{"compound": "orthorhombic Al4As3Ga4P5", "space_group": "Pmm2", "method": "SevenNet-0 (machine-learned potential)", "remark": "without LO-TO splitting", "highest optical phonon frequency at Γ [cm⁻¹]": 394}
{"compound": "monoclinic C4H9N", "space_group": "P21/c", "system": "+4.5% [100]/[010] shear strain", "method": "rev-vdW-DF2", "remark": "doubtful: the cell may not be fully relaxed", "harmonic average of the effective mass of holes over crystal directions [mₑ]": 3.311}
{"compound": "TaW2Mo3Co7", "space_group": "R3m", "method": "DFT (PBEsol)", "net magnetization [μB per atom]": 0.12}
{"compound": "orthorhombic iron disilicide", "method": "DFT (PBEsol)", "bulk modulus B [GPa]": 195, "observed": "bulk modulus 243.5 GPa"}
{"compound": "orthorhombic Al3Rh5", "space_group": "Cmmm", "system": "under biaxial strain of +2% in the (010) plane", "method": "CHGNet 0.3.0 (machine-learned potential)", "energy relative to the unstrained structure [meV per atom]": 6.622, "average of the two in-plane principal stresses (tension taken as positive) [GPa]": 3.827}
{"compound": "rhombohedral Al2Ru5", "space_group": "R-3m", "method": "DFT (r2SCAN)", "net magnetization [μB per atom]": 0.31}
{"compound": "monoclinic NbS6TiV", "space_group": "Cm", "system": "uniaxially strained by -2.25% along [010]", "method": "rev-vdW-DF2", "DOS within ~0.2 eV of E_F [states/eV per atom]": 0.569, "spin polarization near E_F [%]": 9.37, "maximum site-projected spin moment [μ_B]": 0.879, "energy relative to the unstrained structure [meV per atom]": 4.678, "uniaxial tensile stress (negative in compression) [GPa]": -3.518}
{"compound": "tetragonal HfInPd2", "space_group": "P4/mmm", "system": "under biaxial strain of +0.8% in the (001) plane", "method": "DFT (PBEsol)", "volume [Å³ per atom]": 17.8}
{"compound": "PtFe6Ni7", "space_group": "P4/mmm", "system": "at 1.5 GPa", "method": "BEEF-vdW", "spin polarization near E_F [%]": -49.99, "maximum site-projected spin moment [μ_B]": 2.694}
{"compound": "Ba2ZrTiN4", "space_group": "P4mm", "method": "hybrid DFT (HSE06)", "theoretical lowest direct band-gap energy E_dir [eV]": 1.956}
{"compound": "rhombohedral elemental selenium (Se)", "space_group": "R-3m", "system": "at p = 1.5 GPa", "method": "SCAN+rVV10", "refractive index at a wavelength of 193 nm": 1.596, "Im(ñ) at 193 nm": 1.144, "observed": "Se (red amorphous) at ambient pressure: refractive index 2.92"}
{"compound": "tetragonal CuFePt6", "space_group": "P4/mmm", "method": "PET-OMat-S (machine-learned potential)", "remark": "without LO-TO splitting", "highest optical phonon frequency at Γ [cm⁻¹]": 195}
{"compound": "rhombohedral LaLiTe2", "space_group": "R-3m", "method": "sX-LDA", "theoretical lowest direct band-gap energy E_dir [eV]": 2.103, "harmonic average of the effective mass of holes over crystal directions [mₑ]": 0.484}
{"compound": "triclinic Cl12ReTe2", "space_group": "P-1", "system": "uniaxially strained by +1.2% along [001]", "method": "DFT (LDA)", "maximum site-projected spin moment [μ_B]": 1.933}
{"compound": "Kr", "space_group": "Fm-3m", "method": "DD-RSH-CAM", "theoretical band gap [eV]": 12.56, "observed": "Kr (solid, Fm-3m): band gap 11.6 eV (single crystal)"}
{"compound": "orthorhombic carbon dioxide (CO2)", "space_group": "Pbcn", "method": "HSE06+D3", "total energy with respect to the Pa-3 structure [meV per atom]": 11.08}
{"compound": "tetragonal AsCa2MgN", "space_group": "P4/mmm", "method": "SevenNet-l3i5 (machine-learned potential)", "C44 [GPa]": 45.63, "ν (Hill average)": 0.210, "longitudinal sound speed in the polycrystalline material [km/s]": 5.889, "S-wave velocity of the polycrystalline material [km/s]": 3.568, "Debye temperature Θ_D from the average sound velocity [K]": 437.2}
{"compound": "orthorhombic ordered Mg0.5Cd0.5Se", "space_group": "Amm2", "system": "under biaxial strain of +0.5% in the (100) plane", "method": "DFT (r2SCAN)", "median ħω of optical transitions [eV]": 6.033, "energy relative to the unstrained structure [meV per atom]": 0.080, "average of the two in-plane principal stresses (tension taken as positive) [GPa]": 0.179}
{"compound": "monoclinic Au2Co2O6Te", "space_group": "C2/m", "method": "MS2", "maximum site-projected spin moment [μ_B]": 2.671}
{"compound": "orthorhombic CrO3Si", "space_group": "Pmma", "method": "r²SCAN+rVV10", "remark": "not the ground state; doubtful", "harmonic average of the effective mass of holes over crystal directions [mₑ]": 2.498}
{"compound": "orthorhombic AuCu2Ni3Sn2", "space_group": "Amm2", "method": "optPBE-vdW", "remark": "doubtful: it includes the strain energy of another functional's geometry", "formation energy per atom [eV/atom]": -0.02}
{"compound": "tetragonal Ga2WZn", "space_group": "I-4m2", "method": "DFT (PBEsol)", "remark": "without LO-TO splitting", "highest optical phonon frequency at Γ [cm⁻¹]": 240}
{"compound": "Mg2ZnHgSe4", "space_group": "Cm", "system": "+1% uniaxial strain along [100]", "method": "BEEF-vdW", "volume [Å³ per atom]": 27.6}
{"compound": "GeO", "space_group": "Pnma", "method": "rev-vdW-DF2", "bulk modulus B [GPa]": 29}
{"compound": "orthorhombic N4Nb2TaV", "space_group": "Pmm2", "method": "DFT (r2SCAN)", "remark": "without LO-TO splitting", "highest optical phonon frequency at Γ [cm⁻¹]": 660}
{"compound": "tetragonal Ba2O6ScTa", "space_group": "P4/mmm", "method": "WC", "remark": "doubtful: it includes the strain energy of another functional's geometry", "formation energy per atom [eV/atom]": -3.37}
{"compound": "cubic Ca2O6SbSc", "space_group": "Fm-3m", "method": "DFT (LDA)", "theoretical band gap [eV]": 3.83}
{"compound": "monoclinic Cu3Pd4Sn2", "space_group": "C2/m", "method": "hybrid DFT (HSE06)", "DOS within ~0.2 eV of E_F [states/eV per atom]": 0.214}
{"compound": "tetragonal BaFeLaMg2", "space_group": "P4/mmm", "system": "Pmmm-ordered", "method": "DFT (PBEsol)", "volume [Å³ per atom]": 27.2}
{"compound": "monoclinic benzene (C6H6)", "space_group": "P21/c", "system": "+3% biaxial strain in the (001) plane", "method": "DD-PBE0", "theoretical band gap [eV]": 7.07}
{"compound": "tetragonal Ir5Rh3", "space_group": "I-4m2", "method": "RPA@r²SCAN", "remark": "doubtful: it includes the strain energy of another functional's geometry", "formation energy per atom [eV/atom]": -0.02}
{"compound": "monoclinic Al4BGaP6", "space_group": "Cm", "system": "uniaxially strained by +2% along [010]", "method": "DFT (r2SCAN)", "m_e* [mₑ]": 0.37}